Ba6Te3SeS2 [C2/m], at 600 K; r2SCAN+rVV10; cubic anharmonic force as a percentage of the harmonic force at classical thermal displacements: 28; percentage contribution of four-phonon processes to the scattering of heat-carrying phonons: 14; Wigner coherence term as a percentage of total κL: 13
YbTaO4 [P2/c], at 300 K; r²SCAN; cubic anharmonic force as a percentage of the harmonic force at classical thermal displacements: 14; percentage contribution of four-phonon processes to the scattering of heat-carrying phonons: 5; Wigner coherence term as a percentage of total κL: 5
magnesium oxide [Ibam], evaluated at temperature T = 600 K; r²SCAN; cubic anharmonic force as a percentage of the harmonic force at classical thermal displacements: 21; percentage contribution of four-phonon processes to the scattering of heat-carrying phonons: 10; Wigner coherence term as a percentage of total κL: 10
Y3Au3Sb4 [I-43d], evaluated at temperature T = 300 K; r²SCAN; cubic anharmonic force as a percentage of the harmonic force at classical thermal displacements: 20; percentage contribution of four-phonon processes to the scattering of heat-carrying phonons: 5; Wigner coherence term as a percentage of total κL: 10
BiInIrO6 [P-31c], evaluated at temperature T = 300 K; r²SCAN; cubic anharmonic force as a percentage of the harmonic force at classical thermal displacements: 16; percentage contribution of four-phonon processes to the scattering of heat-carrying phonons: 15; Wigner coherence term as a percentage of total κL: 21
tantalum pentoxide [Cm], evaluated at temperature T = 600 K; r²SCAN; cubic anharmonic force as a percentage of the harmonic force at classical thermal displacements: 18; percentage contribution of four-phonon processes to the scattering of heat-carrying phonons: 14; Wigner coherence term as a percentage of total κL: 50
D019 Ni3Sn, evaluated at temperature T = 300 K; r²SCAN; cubic anharmonic force as a percentage of the harmonic force at classical thermal displacements: 17; percentage contribution of four-phonon processes to the scattering of heat-carrying phonons: 9; Wigner coherence term as a percentage of total κL: 4
La3BiO3 [C2/m], evaluated at temperature T = 300 K; r²SCAN; cubic anharmonic force as a percentage of the harmonic force at classical thermal displacements: 16; percentage contribution of four-phonon processes to the scattering of heat-carrying phonons: 6; Wigner coherence term as a percentage of total κL: 9
scandium oxychloride [Pmmn], evaluated at temperature T = 600 K; r2SCAN+rVV10; cubic anharmonic force as a percentage of the harmonic force at classical thermal displacements: 22; percentage contribution of four-phonon processes to the scattering of heat-carrying phonons: 31; Wigner coherence term as a percentage of total κL: 7
CuCr5Se8 [F-43m], at 300 K; r²SCAN; cubic anharmonic force as a percentage of the harmonic force at classical thermal displacements: 20; percentage contribution of four-phonon processes to the scattering of heat-carrying phonons: 6; Wigner coherence term as a percentage of total κL: 4
Al2SbAs [I-42d], at 300 K; r2SCAN+rVV10; cubic anharmonic force as a percentage of the harmonic force at classical thermal displacements: 17; percentage contribution of four-phonon processes to the scattering of heat-carrying phonons: 15; Wigner coherence term as a percentage of total κL: 1
Ni2WSe4 [I-42m], evaluated at temperature T = 300 K; r2SCAN+rVV10; cubic anharmonic force as a percentage of the harmonic force at classical thermal displacements: 18; percentage contribution of four-phonon processes to the scattering of heat-carrying phonons: 16; Wigner coherence term as a percentage of total κL: 2
Zn2MnO3 [Cc], evaluated at temperature T = 300 K; r2SCAN+U; cubic anharmonic force as a percentage of the harmonic force at classical thermal displacements: 22; percentage contribution of four-phonon processes to the scattering of heat-carrying phonons: 15
BaSrGaGeN [P2_1/m], evaluated at temperature T = 600 K; r2SCAN+rVV10; cubic anharmonic force as a percentage of the harmonic force at classical thermal displacements: 28; percentage contribution of four-phonon processes to the scattering of heat-carrying phonons: 11; Wigner coherence term as a percentage of total κL: 10
MgGa2SnAs4 [I-42m], evaluated at temperature T = 300 K; r2SCAN+rVV10; cubic anharmonic force as a percentage of the harmonic force at classical thermal displacements: 17; percentage contribution of four-phonon processes to the scattering of heat-carrying phonons: 10; Wigner coherence term as a percentage of total κL: 1
Na2Ca3Si3O10 [C2/c], evaluated at temperature T = 300 K; r²SCAN; cubic anharmonic force as a percentage of the harmonic force at classical thermal displacements: 14; percentage contribution of four-phonon processes to the scattering of heat-carrying phonons: 7; Wigner coherence term as a percentage of total κL: 15
Ba2Hf7O16 [R-3], at 300 K; r²SCAN; cubic anharmonic force as a percentage of the harmonic force at classical thermal displacements: 13; percentage contribution of four-phonon processes to the scattering of heat-carrying phonons: 7; Wigner coherence term as a percentage of total κL: 14
ZnSc2O4 [Fd-3m], at 600 K; r²SCAN; cubic anharmonic force as a percentage of the harmonic force at classical thermal displacements: 23; percentage contribution of four-phonon processes to the scattering of heat-carrying phonons: 10; Wigner coherence term as a percentage of total κL: 10
Sr3ScP3 [Pnma], at 300 K; r2SCAN+rVV10; cubic anharmonic force as a percentage of the harmonic force at classical thermal displacements: 17; percentage contribution of four-phonon processes to the scattering of heat-carrying phonons: 7; Wigner coherence term as a percentage of total κL: 9
Cu2MgSnTe4 [P-42m], evaluated at temperature T = 300 K; r2SCAN+rVV10; cubic anharmonic force as a percentage of the harmonic force at classical thermal displacements: 23; percentage contribution of four-phonon processes to the scattering of heat-carrying phonons: 20; Wigner coherence term as a percentage of total κL: 1
ZnAl2Se3S [P1], evaluated at temperature T = 600 K; r²SCAN; cubic anharmonic force as a percentage of the harmonic force at classical thermal displacements: 25; percentage contribution of four-phonon processes to the scattering of heat-carrying phonons: 13; Wigner coherence term as a percentage of total κL: 2
Mn3V2O8 [Cmce], at 600 K; r2SCAN+U; cubic anharmonic force as a percentage of the harmonic force at classical thermal displacements: 23; percentage contribution of four-phonon processes to the scattering of heat-carrying phonons: 11; Wigner coherence term as a percentage of total κL: 28
AcPaS4 [P4/mmm], evaluated at temperature T = 600 K; r2SCAN+rVV10; cubic anharmonic force as a percentage of the harmonic force at classical thermal displacements: 24; percentage contribution of four-phonon processes to the scattering of heat-carrying phonons: 9; Wigner coherence term as a percentage of total κL: 11
SmPS4 [I4_1/acd], evaluated at temperature T = 300 K; r²SCAN; cubic anharmonic force as a percentage of the harmonic force at classical thermal displacements: 16; percentage contribution of four-phonon processes to the scattering of heat-carrying phonons: 6; Wigner coherence term as a percentage of total κL: 13
Ag3CuF8 [R-3m], evaluated at temperature T = 300 K; r²SCAN; cubic anharmonic force as a percentage of the harmonic force at classical thermal displacements: 23; percentage contribution of four-phonon processes to the scattering of heat-carrying phonons: 16; Wigner coherence term as a percentage of total κL: 19
BaAgScTe3 [P2_1/m], evaluated at temperature T = 300 K; r2SCAN+rVV10; cubic anharmonic force as a percentage of the harmonic force at classical thermal displacements: 22; percentage contribution of four-phonon processes to the scattering of heat-carrying phonons: 9; Wigner coherence term as a percentage of total κL: 10
iron vanadate [Cmcm], evaluated at temperature T = 300 K; r2SCAN+U; cubic anharmonic force as a percentage of the harmonic force at classical thermal displacements: 15; percentage contribution of four-phonon processes to the scattering of heat-carrying phonons: 5; Wigner coherence term as a percentage of total κL: 3
vanadium tetrafluoride [P2_1/c], evaluated at temperature T = 300 K; r2SCAN+U+rVV10; cubic anharmonic force as a percentage of the harmonic force at classical thermal displacements: 18; percentage contribution of four-phonon processes to the scattering of heat-carrying phonons: 27; Wigner coherence term as a percentage of total κL: 18
rhodium(III) sulfide [R-3c], evaluated at temperature T = 600 K; r²SCAN; cubic anharmonic force as a percentage of the harmonic force at classical thermal displacements: 17; percentage contribution of four-phonon processes to the scattering of heat-carrying phonons: 5; Wigner coherence term as a percentage of total κL: 1
Ba2CrO4 [P2_1/c], evaluated at temperature T = 300 K; r2SCAN+U; cubic anharmonic force as a percentage of the harmonic force at classical thermal displacements: 18; percentage contribution of four-phonon processes to the scattering of heat-carrying phonons: 23; Wigner coherence term as a percentage of total κL: 44
ScInS3 [Cmc2_1], evaluated at temperature T = 300 K; r2SCAN+rVV10; cubic anharmonic force as a percentage of the harmonic force at classical thermal displacements: 20; percentage contribution of four-phonon processes to the scattering of heat-carrying phonons: 12; Wigner coherence term as a percentage of total κL: 2
lead titanate [P2_1/m], evaluated at temperature T = 300 K; r²SCAN; cubic anharmonic force as a percentage of the harmonic force at classical thermal displacements: 15; percentage contribution of four-phonon processes to the scattering of heat-carrying phonons: 17; Wigner coherence term as a percentage of total κL: 16